Calculations on AsH3 on am-SiO2 with a surface OH concentration of 4.1×10¹⁴ cm⁻² (not dissociated, surface concentration 0.69E14 cm-2) with r2SCAN+rVV10 (remark: one small patch, and a learned potential made the glass; the surface is metastable, as it has a lower form) yield a surface preparation energy (distortion to the adsorption geometry) of 0.02 eV, an adsorbate strain energy (distortion/interaction analysis) of 0.01 eV, an interaction energy (E_int) of the distorted fragments, adsorbate and surface of -0.45 eV, an E_ads,nl (nonlocal dispersion part of the adsorption energy) of -0.16 eV, an adsorption ΔZPE of 0.05 eV and a largest harmonic wavenumber of the adsorbed species of 2266 cm^-1.
Calculations on N2 adsorbed on Cl-terminated Si(100)-(2×1) with one Cl per dimer atom (not dissociated, surface concentration 0.85E14 cm-2) with r2SCAN+rVV10 yield a surface preparation energy (distortion to the adsorption geometry) of 0.00 eV, an adsorbate strain energy (distortion/interaction analysis) of 0.00 eV, an interaction energy (E_int) of the distorted fragments, adsorbate and surface of -0.09 eV, an E_ads,nl (nonlocal dispersion part of the adsorption energy) of -0.07 eV, an adsorption ΔZPE of 0.01 eV and a largest harmonic wavenumber of the adsorbed species of 2425 cm^-1.
Calculations on GaMe2Cl adsorbed on hydroxylated α-Al2O3(0001), with 15.3 bridging OH per nm² (not dissociated, surface concentration 0.73E14 cm-2) with r2SCAN+rVV10 yield a surface preparation energy (distortion to the adsorption geometry) of 0.41 eV, an adsorbate strain energy (distortion/interaction analysis) of 0.69 eV, an interaction energy (E_int) of the distorted fragments, adsorbate and surface of -2.61 eV and an E_ads,nl (nonlocal dispersion part of the adsorption energy) of -0.41 eV.
Calculations on acetylacetone (enol) adsorbed on aminated monoclinic HfO2(001), with 3.8 bridging NH2 and 3.8 bridging OH per nm² (not dissociated, surface concentration 0.95E14 cm-2) with r2SCAN+rVV10 (remark: the surface is metastable, as it has a lower form; at best metastable, as a reacted form is lower in r2SCAN+rVV10) yield a surface preparation energy (distortion to the adsorption geometry) of 0.21 eV, an adsorbate strain energy (distortion/interaction analysis) of 0.08 eV, an interaction energy (E_int) of the distorted fragments, adsorbate and surface of -1.11 eV and an E_ads,nl (nonlocal dispersion part of the adsorption energy) of -0.47 eV.
Calculations on TaCl5 adsorbed on 4H-SiC(0001), with one OH on each top Si atom (coverage 1.02 per nm², intact) with r2SCAN+rVV10 (remark: an idealized termination) yield a surface preparation energy (distortion to the adsorption geometry) of 0.02 eV, an adsorbate strain energy (distortion/interaction analysis) of 0.11 eV, an interaction energy (E_int) of the distorted fragments, adsorbate and surface of -0.60 eV, an E_ads,nl (nonlocal dispersion part of the adsorption energy) of -0.40 eV, an adsorption ΔZPE of 0.01 eV and a largest harmonic wavenumber of the adsorbed species of 428 cm^-1.
With r2SCAN+rVV10, we obtain for HCHO on clean NiAl(110) (not dissociated, surface concentration 1.08E14 cm-2) a surface preparation energy (distortion to the adsorption geometry) of 0.41 eV, an adsorbate strain energy (distortion/interaction analysis) of 2.53 eV, an interaction energy (E_int) of the distorted fragments, adsorbate and surface of -4.30 eV, an E_ads,nl (nonlocal dispersion part of the adsorption energy) of -0.20 eV, an adsorption ΔZPE of 0.09 eV and a largest harmonic wavenumber of the adsorbed species of 3116 cm^-1.
With r2SCAN+rVV10, we obtain for atomic N adsorbed on Mo(110), with half a layer of O in threefold hollows (2×1) (surface coverage 0.89 /nm²) a surface preparation energy (distortion to the adsorption geometry) of 0.98 eV, an interaction energy (E_int) of the distorted fragments, adsorbate and surface of -6.96 eV, an E_ads,nl (nonlocal dispersion part of the adsorption energy) of -0.13 eV, an adsorption ΔZPE of 0.09 eV and a largest harmonic wavenumber of the adsorbed species of 649 cm^-1.
Calculations on Mo(CO)6 adsorbed on bare rutile TiO2(110) (coverage 0.87 per nm², intact) with r2SCAN+rVV10 yield a surface preparation energy (distortion to the adsorption geometry) of 0.06 eV, an adsorbate strain energy (distortion/interaction analysis) of 0.11 eV, an interaction energy (E_int) of the distorted fragments, adsorbate and surface of -1.06 eV and an E_ads,nl (nonlocal dispersion part of the adsorption energy) of -0.54 eV.
Calculations on H2S on a clean germanium (100) surface, p(2×2) reconstruction with asymmetric (buckled) dimers (not dissociated, surface concentration 0.78E14 cm-2) with r2SCAN+rVV10 yield a surface preparation energy (distortion to the adsorption geometry) of 0.09 eV, an adsorbate strain energy (distortion/interaction analysis) of 0.01 eV, an interaction energy (E_int) of the distorted fragments, adsorbate and surface of -0.89 eV, an E_ads,nl (nonlocal dispersion part of the adsorption energy) of -0.15 eV, an adsorption ΔZPE of 0.07 eV and a largest harmonic wavenumber of the adsorbed species of 2557 cm^-1.
With r2SCAN+rVV10, we obtain for F2 on fluorinated monoclinic ZrO2(-111) with 18.0 F/nm² (not dissociated, surface concentration 0.75E14 cm-2) (remark: the surface is metastable, as it has a lower form; at best metastable, as a reacted form is lower in r2SCAN+rVV10) a surface preparation energy (distortion to the adsorption geometry) of 0.01 eV, an adsorbate strain energy (distortion/interaction analysis) of 0.00 eV, an interaction energy (E_int) of the distorted fragments, adsorbate and surface of -0.23 eV, an E_ads,nl (nonlocal dispersion part of the adsorption energy) of -0.12 eV, an adsorption ΔZPE of 0.02 eV and a largest harmonic wavenumber of the adsorbed species of 1024 cm^-1.
With r2SCAN+rVV10, we obtain for GaCl3 adsorbed on Ru(0001), with a full layer of H in fcc hollows (coverage 0.99 per nm², intact) a surface preparation energy (distortion to the adsorption geometry) of 0.12 eV, an adsorbate strain energy (distortion/interaction analysis) of 0.67 eV, an interaction energy (E_int) of the distorted fragments, adsorbate and surface of -1.55 eV, an E_ads,nl (nonlocal dispersion part of the adsorption energy) of -0.49 eV, an adsorption ΔZPE of 0.01 eV and a largest harmonic wavenumber of the adsorbed species of 383 cm^-1.
Calculations on Hf(NEt2)4 adsorbed on amorphous Si3N4 with 4.3 NH2 and 4.3 NH per nm² (coverage 0.43 per nm², intact) with r2SCAN+rVV10 (remark: one small patch, and a learned potential made the glass; the surface is metastable, as it has a lower form) yield a surface preparation energy (distortion to the adsorption geometry) of 0.04 eV, an adsorbate strain energy (distortion/interaction analysis) of 0.13 eV, an interaction energy (E_int) of the distorted fragments, adsorbate and surface of -1.31 eV and an E_ads,nl (nonlocal dispersion part of the adsorption energy) of -0.89 eV.
With r2SCAN+rVV10, we obtain for CO on unpassivated amorphous InGaZnO4 (not dissociated, surface concentration 0.86E14 cm-2) (remark: one small patch, and a learned potential made the glass; a bond of the surface opens) a surface preparation energy (distortion to the adsorption geometry) of 2.51 eV, an adsorbate strain energy (distortion/interaction analysis) of 0.26 eV, an interaction energy (E_int) of the distorted fragments, adsorbate and surface of -3.90 eV, an E_ads,nl (nonlocal dispersion part of the adsorption energy) of -0.09 eV, an adsorption ΔZPE of 0.11 eV and a largest harmonic wavenumber of the adsorbed species of 1760 cm^-1.
With r2SCAN+rVV10, we obtain for EtSH adsorbed on hydroxylated β-Ga2O3(010), with 5.8 terminal OH and 5.8 bridging OH per nm² (not dissociated, surface concentration 0.73E14 cm-2) a surface preparation energy (distortion to the adsorption geometry) of 0.38 eV, an adsorbate strain energy (distortion/interaction analysis) of 0.02 eV, an interaction energy (E_int) of the distorted fragments, adsorbate and surface of -1.28 eV and an E_ads,nl (nonlocal dispersion part of the adsorption energy) of -0.35 eV.
Calculations on HBr adsorbed on Ir(111), with a quarter layer of O in fcc hollows (2×2) (coverage 0.98 per nm², intact) with r2SCAN+rVV10 (remark: at best metastable, as a reacted form is lower in r2SCAN+rVV10) yield a surface preparation energy (distortion to the adsorption geometry) of 0.08 eV, an adsorbate strain energy (distortion/interaction analysis) of 0.02 eV, an interaction energy (E_int) of the distorted fragments, adsorbate and surface of -0.86 eV, an E_ads,nl (nonlocal dispersion part of the adsorption energy) of -0.27 eV, an adsorption ΔZPE of 0.05 eV and a largest harmonic wavenumber of the adsorbed species of 2225 cm^-1.
With r2SCAN+rVV10, we obtain for MoF6 on clean Rh(111) (not dissociated, surface concentration 1.01E14 cm-2) a surface preparation energy (distortion to the adsorption geometry) of 0.16 eV, an adsorbate strain energy (distortion/interaction analysis) of 4.51 eV, an interaction energy (E_int) of the distorted fragments, adsorbate and surface of -6.11 eV and an E_ads,nl (nonlocal dispersion part of the adsorption energy) of -0.59 eV.
With r2SCAN+rVV10, we obtain for AlMe2Cl adsorbed on bare TiN(111), ending in Ti (not dissociated, surface concentration 1.08E14 cm-2) (remark: the slab's magnetism is unchecked; the slab's magnetism is probably much exaggerated; at best metastable, as a reacted form is lower in r2SCAN+rVV10) a surface preparation energy (distortion to the adsorption geometry) of 0.15 eV, an adsorbate strain energy (distortion/interaction analysis) of 3.07 eV, an interaction energy (E_int) of the distorted fragments, adsorbate and surface of -6.11 eV and an E_ads,nl (nonlocal dispersion part of the adsorption energy) of -0.52 eV.
Calculations on MeOH adsorbed on hydroxylated rutile SnO2(110), with 4.7 terminal OH and 4.7 bridging OH per nm² (not dissociated, surface concentration 0.78E14 cm-2) with r2SCAN+rVV10 yield a surface preparation energy (distortion to the adsorption geometry) of 0.14 eV, an adsorbate strain energy (distortion/interaction analysis) of 0.02 eV, an interaction energy (E_int) of the distorted fragments, adsorbate and surface of -0.83 eV, an E_ads,nl (nonlocal dispersion part of the adsorption energy) of -0.16 eV, an adsorption ΔZPE of 0.06 eV and a largest harmonic wavenumber of the adsorbed species of 3387 cm^-1.
With r2SCAN+rVV10, we obtain for H2 adsorbed on bare wurtzite-phase ZnO(10-10) (not dissociated, surface concentration 0.75E14 cm-2) a surface preparation energy (distortion to the adsorption geometry) of 0.02 eV, an adsorbate strain energy (distortion/interaction analysis) of 0.01 eV, an interaction energy (E_int) of the distorted fragments, adsorbate and surface of -0.24 eV, an E_ads,nl (nonlocal dispersion part of the adsorption energy) of -0.05 eV, an adsorption ΔZPE of 0.10 eV and a largest harmonic wavenumber of the adsorbed species of 4128 cm^-1.